DFT results

gamma-tellurium dioxide (P2₁2₁2₁, No. 19), Y on the Te site, 1 in 8; HSE06; ΔE_sub -5.56 eV
Pd5Se (C2/m); r2SCAN; minimum nearest-neighbour distance 2.456 Å
tetragonal Fe₂CoNi₄(110) slab (I4/mmm, No. 139), 8.7 Å film; r2SCAN+rVV10 (remark: doubtful: it includes the strain energy of another functional's geometry); surface energy 2.78 J/m2
2H-NbS2 (P63/mmc), Ru substituting for Nb, 1 in 8; GFN1-xTB (tight binding) (remark: doubtful: it relaxed to a cell whose proportions differ from the given one's by over 8%); density of states within about 0.4 eV of the Fermi energy 0.774 states/eV per atom
hexagonal W₂MoS₄Se₂ (P-6m2, No. 187), vanadium on the Mo site, 1 in 4; r2SCAN+D3(BJ); calculated max. energy gap near EF 0.923 eV; calculated energy gap between occupied and unoccupied states 0.000 eV
tetragonal Ta₄CoSi (P4/mcc, No. 124), neutral Ta vacancy, 24-atom cell, from the pure elements; HSE06 (remark: doubtful: it includes the strain energy of another functional's geometry); formation energy 4.18 eV
tetragonal HfTiMoNi(110) slab (P4mm, No. 99), 11.2 Å film; HISS+SOC; calculated VBM–CBM gap 0.00 eV
Ir3CoSi2 (Pmc21); OFR2; density of states within about 0.4 eV of the Fermi energy 0.593 states/eV per atom; spin polarisation near the Fermi level -4.22 %; maximum local spin moment 1.118 Bohr magnetons
orthorhombic Al₇P₂As₅ (Imm2, No. 44); TASK; calculated max. energy gap near EF 2.269 eV; calculated energy gap between occupied and unoccupied states 2.269 eV
monoclinic Ca₂ScOsO₆(010) slab (P2₁/c, No. 14), 5.6 Å film; r2SCAN+D3(BJ)-ATM (remark: not the ground state); conduction band minimum below the vacuum level 3.45 eV
orthorhombic Mn₃AlB₄ (Pmmm, No. 47); r2SCAN (remark: doubtful: the cell may not be fully relaxed); maximum local spin moment 1.972 Bohr magnetons
HfGeO4 (I41/a); RS-DDH; calculated max. energy gap near EF 6.772 eV; calculated energy gap between occupied and unoccupied states 6.772 eV